{"compound": "gas-phase ligand exchange Cu(Me-amd) + SiH3N(CH3)2 → Cu(N(CH3)2) + SiH3N(C(CH3)(NCH3))(CH3)", "system": "Me-amd: N,N'-dimethylacetamidinate", "method": "transition-state theory with Eckart tunneling on r2SCAN-D4//ωB97X-D3(BJ)", "remark": "not checked against measurements; in ωB97M-V at 300 °C it's limited by the products' separation, so only an upper bound; overstated, as the saddle lies below the reactants", "common logarithm of the high-pressure limiting rate coefficient in cm³ molecule⁻¹ s⁻¹ at 100 °C": -18.4, "common logarithm of the high-pressure limiting rate coefficient in cm³ molecule⁻¹ s⁻¹ at 200 °C": -16.6, "common logarithm of the high-pressure limiting rate coefficient in cm³ molecule⁻¹ s⁻¹ at 300 °C": -15.4, "common logarithm of the high-pressure limiting rate coefficient in cm³ molecule⁻¹ s⁻¹ at 400 °C": -14.5}
{"compound": "Al3Sc (scandium trialuminide)", "space_group": "Pm-3m, #221", "system": "vacancy-mediated sodium diffusion, on the Al sublattice, in a pair with one Al vacancy", "method": "optB86b-vdW on r2SCAN geometries", "remark": "not checked against measurements; activation energies built on it missed their lab check", "Em (3D) [eV]": 0.96, "highest saddle-point energy for solute jumps, relative to the most stable solute–vacancy pair [eV]": 0.25}
{"compound": "bare α-Al2O3(0001)", "system": "reaction AlCl3* + PMe3(g) → AlCl3(PMe3)* at a top Al atom (originally bonded to 3 O), 1.37 nm² cell", "method": "RPBE//r2SCAN+rVV10", "remark": "not checked against measurements; a state may be metastable", "reaction energy of ligand uptake [eV]": 1.79}
{"compound": "gas-phase reaction Te(hmds)2 → Te(hmds) + hmds", "system": "hmds: bis(trimethylsilyl)amido", "method": "ωB97M(2)//PBE0-D3(BJ)", "remark": "not checked against measurements", "enthalpy of bond dissociation at 298 K [kJ/mol]": 248.1}